First-principles data

CH₂NH₂(a) → CH₂NH(a) + H(a) on the Mo(111) facet | optB88-vdW//rev-vdW-DF2 (remark: not checked against measurements) | reaction energy (each species adsorbed separately) -0.59 eV
diamond cubic silicon in Fd3̄m, Pd at a substitutional site, charge +1, spin 1/2, about C3v symmetry, nucleus: Si with 4 Si at 2.35 to 2.36 Å, 5.85 Å from the atom with the most spin, mean of 3 alike | HSE06 | net spin on the atom (in its Voronoi cell) 0.012 electrons | net s spin on the atom (in its PAW sphere) 0.001 electrons | net p spin on the atom (in its PAW sphere) 0.005 electrons
SrRu2As2 in I4/mmm, r2SCAN structure | LAK + Boltzmann transport with a constant mean free path (remark: the same calculation in r2SCAN missed its lab check; the mean Hall coefficient's sign depends on the scattering that is assumed) | apparent carrier density from the size of the mean Hall coefficient at 295 K 4.52 ×10²² cm⁻³ | Hall mobility at 295 K per nm of mean free path 0.614 cm²/(V s)
H⁺ loss from the rearranged gas-phase GeH₄⁺ ion to give GeH₃ | ωB97M-V//ωB97X-D3(BJ) (remark: not checked against measurements) | dissociation energy at 0 K 6.81 eV